Simulation summary

Within GGA-PBEsol, Cd3Pt4Zn (I4/mmm) (remark: without LO-TO splitting) is found to have a highest Γ-point phonon frequency of 194 cm-1.
Within v2-sregTM, CuAl5 (P-1) (at the lattice parameters of AgAl5) is found to have a calculated bandgap of 0.00 eV.
CdZnSn (P63mc) was studied in PET-MAD-S 1.6 (machine-learned potential), where its Voigt–Reuss–Hill shear modulus equals 12.94 GPa, its Young's modulus (Voigt–Reuss–Hill average) equals 35.95 GPa, its elastic stiffness constant C11 equals 76.69 GPa, its elastic stiffness constant C12 equals 55.51 GPa, its elastic stiffness constant C13 equals 37.57 GPa and its elastic stiffness constant C33 equals 73.24 GPa.
ZrIr2Zn (P4/mmm) (+1.5% biaxial strain parallel to (110), zero out-of-plane strain) was studied in HSE12s, where its near-Fermi-level density of states (DOS, window half-width ≈ 0.2 eV) equals 0.176 states/eV per atom, its average electron speed at the Fermi level equals 5.483 10⁵ m/s, its strain energy per atom equals 11.20 meV/atom and its mean in-plane stress (negative in compression) equals 7.389 GPa.
LaCuAuAg (R3m) was studied in r²SCAN, where its enthalpy of formation equals -0.38 eV per atom.
ZnMoO4 (zinc molybdenum oxide) (I41/a) was studied in r²SCAN, where its calculated smallest direct gap equals 2.282 eV. Measurements on ZnMoO4 (wolframite, P2/c) find a band gap of 3.22 eV.
AgAl3P2Se2 (P-4m2) was studied in GGA-PBEsol, where its lowest optical phonon frequency at Γ (imaginary shown as negative) equals 37.17 cm-1.
Y3AlN (Pm-3m) (+0.8% isotropic strain within the (111) plane) was studied in HSE06, where its near-Fermi-level density of states (DOS, window half-width ≈ 0.2 eV) equals 0.357 states/eV per atom, its strain energy per atom equals 1.823 meV/atom and its mean in-plane stress (negative in compression) equals 1.661 GPa.